formula; space group; method; calculated E_g [eV]
monoclinic SrGeTa2O8; No. 12; HSE06; 5.9